{"formula": "gaseous Ru(EtCp)Me(CO)⁺", "case": "cation of: carbonyl(ethylcyclopentadienyl)(methyl)ruthenium", "xc": "ωB97M-V//ωB97X-D3(BJ)", "ground-state spin multiplicity": 2}
{"formula": "gaseous Zn(SH)⁺", "case": "cation of: (sulfanyl)zinc", "xc": "ωB97M-V//ωB97X-D3(BJ)", "ground-state spin multiplicity": 1}